| Compound | Symmetry | Functional | Debye temperature from elastic constants [K] |
|---|---|---|---|
| LaAuZn2Si | Imm2 | DFT (PBEsol) | 291.6 |
| Cs2HfBr4ClI | I4mm | DFT (r2SCAN) | 114.2 |
| potassium lead tribromide | Cmcm | DFT (PBEsol) | 121.0 |
| ordered Pd3PtZn1.5Cd0.5 | I4mm | DFT (PBEsol) | 307.4 |
| Pt5Zn2Al | Pbam | DFT (PBEsol) | 282.4 |
| RbKGe2H6 | Pm | hybrid DFT (HSE06) | 200.7 |
| Sc6SiSe3S2 | C2/m | DFT (PBEsol) | 444.9 |
| NbVO4 | Cmcm | SevenNet-0 (machine-learned potential) | 359.7 |
| NiTaO4 | I4_1md | DFT (PBEsol) | 507.7 |
| Co2Ag5Al | P4mm | EAM (force field) | 286.7 |
| Nb4NiPt | P4mm | MACE-MPA-0 (machine-learned potential) | 341.8 |
| Ca4PdAu3Al4Ge4 | R3m | PET-MAD-S 1.6 (machine-learned potential) | 274.6 |
| ZrAgAl | I4mm | DFT (PBEsol) | 356.8 |
| NiAgRuCu2Al5 | Cm | PET-OMat-S (machine-learned potential) | 390.8 |
| Zn2ZrSn3O10 | Cm | DFT (PBEsol) | 422.2 |
| Ni2Al | Pnma | hybrid DFT (HSE06) | 460.9 |